At the r2SCAN+U level, Sr2AlMoO6 (I4/mmm) shows an averaged Sr self-IFC of 108 N/m, an averaged Al self-IFC of 275 N/m, an averaged Mo self-IFC of 555 N/m and an averaged O self-IFC of 203 N/m.
At the r²SCAN level, hexagonal Al5C3N (P63/mmc, No. 194) shows a first moment of the normalized aluminum partial phonon density of states of 372 cm^-1, a first moment of the normalized carbon partial phonon density of states of 625 cm^-1 and a first moment of the normalized nitrogen partial phonon density of states of 593 cm^-1.
According to r²SCAN, monoclinic Al4O8Si (C2/m, No. 12) has a phonon free energy at 50 K of 96 meV atom⁻¹, a phonon free energy at 100 K of 95 meV atom⁻¹, a phonon free energy at 200 K of 92 meV atom⁻¹, a phonon free energy at 298 K of 84 meV atom⁻¹, a phonon free energy at 600 K of 28 meV atom⁻¹ and a phonon free energy at 1000 K of -97 meV atom⁻¹.
At the r2SCAN+rVV10 level, monoclinic F3OV (P21/c, No. 14) (T = 300 K) shows a frequency at which the normalised accumulated lattice thermal conductivity reaches 50% of 69 cm^-1 and a frequency at which the normalised accumulated lattice thermal conductivity reaches 90% of 239 cm^-1.
According to r²SCAN, V3Te4 (C2/m) has an E_form of -0.59 eV atom⁻¹.
At the r2SCAN and r2SCAN+rVV10 level, cinnabar-type HgSe (P3221, No. 154) (remark: signs depend on the cell's orientation) shows a linear EO (Pockels) coefficient r11 of 4.20 pm/V and a linear EO (Pockels) coefficient r41 of -0.94 pm/V.
At the r2SCAN+rVV10 and PBEsol+U level, tetragonal AgFe2GaTe4 (I-42m, No. 121) shows a highest polar LO phonon frequency of 222 cm^-1.
According to r²SCAN, the Nb 3d XPS peak of trigonal Nb2O6Sr (P-31m, No. 162) (reference: niobium, in space group 229) has a binding energy below the valence band edge of 204.57 eV, a shift in binding energy of 2.27 eV, an initial-state term of the binding energy shift ΔEB of 0.35 eV and a final-state contribution to the CLS of 1.92 eV.
According to r2SCAN+U, cubic Cr2Mn3O12Si3 (Ia-3d, No. 230) has a distance to the convex hull of 14 meV atom⁻¹ and a ρ_calc of 4.43 g/cc.
According to r²SCAN, LaMgPdGe2 (I-4m2) has a maximum phonon energy of 37 meV.
According to r2SCAN+rVV10 and HSE06, MFM-300(V(III)) (C16H8O10V2) has a high-frequency relative permittivity of 2.15, an ionic permittivity of 0.68, an index of refraction of 1.47, an optical birefringence of 0.163, a normal-incidence reflectivity from ε∞ of 0.036 and a high-frequency polarizability α∞ of 45.5 Å³ per formula unit.
At the PBEsol with spin–orbit coupling level, tetragonal La5PtSe4 (I4/mmm, No. 139) shows a room-temperature resistivity of 47.0 μΩ cm.
According to r²SCAN, hexagonal Hf2N2Se (P63/mmc, No. 194) (T = 300 K) has a frequency at which the normalised accumulated lattice thermal conductivity reaches 50% of 97 cm^-1 and a frequency at which the normalised accumulated lattice thermal conductivity reaches 90% of 172 cm^-1.
According to HSE06 with spin–orbit coupling, Ag2CdSnSe2S2 (Fmm2) has an intrinsic carrier concentration at 600 K of 2.6e+15 per cm³ and an intrinsic carrier concentration at 900 K of 1.1e+17 per cm³.
According to r2SCAN+U, rhombohedral MnO3S (R-3, No. 148) has a distance to the convex hull of 89 meV atom⁻¹ and a ρ_calc of 3.46 g/cc. Measurements on MnO3S (phase not stated) find a density of 4 g/cm³ (298 K).
According to r2SCAN+U and HSE06, rhombohedral Fe4MgNiO8 (R3m, No. 160) has an elastic modulus c11 of 304 GPa, an elastic modulus c12 of 134 GPa, an elastic modulus c13 of 122 GPa, an elastic modulus c33 of 291 GPa, an elastic modulus c44 of 62.2 GPa and an elastic modulus c14 of 17.9 GPa.